- intermediate of the gas-phase oxygen transfer Ir(CH2CHCH2)(CO)3 + N2O → IrO(CH2CHCH2)(CO)3 + N2, singlet, in which the incoming O or N is bound to a CO's carbon: ωB97X-D3(BJ) r_N–O (bond cleaved in the reaction) 3.33 Å, MBO(N–O) for the bond broken during the reaction 0.00, Ir–O distance (bond formed in the reaction) 2.15 Å, Ir-O Mayer bond order (bond formed by the reaction) 0.46
- ZrO<sub>2</sub>(-111) (monoclinic phase, bare surface), etch step *OH + *OH → *O + H2O(g) (H2O forming from OH and a neighbouring OH; once the site has reacted with 2 HF), 1.33 nm² surface cell: HSE06-D3(BJ)//r²SCAN+rVV10 (remark: not checked against measurements; the initial surface may have a lower form) energy barrier 1.67 eV, activation energy of the reverse reaction, measured from the adsorbed products 0.51 eV
- H_i near the SiO<sub>2</sub>/Si-strained Si<sub>0.5</sub>Ge<sub>0.5</sub>(001) interface, 8.6 Å into the Si0.5Ge0.5 from interface 1, bonded to 1 Ge + 1 Si at charge +1, bonded to 1 Si at charge -1, Fermi level at the VBM of Si0.5Ge0.5, against H2 molecules: HSE06 (remark: one site in one model; includes a wider rearrangement of the stack; not checked against measurements) formation energy (q = +1) 1.30 eV, formation energy (q = 0) 1.86 eV
- the reaction AlH3(N(CH3)3)* → AlH3* + N(CH3)3* on Al-terminated RuAl(100) precovered with 2.5 acac per nm², 1.61 nm² cell, acac: acetylacetonate: RPBE//rev-vdW-DF2 (remark: the barrier may be too high, as the path starts above the reactants' lowest state; the reactant is unbound in this method, so this means little) forward activation barrier from the adsorbed reactant 0.50 eV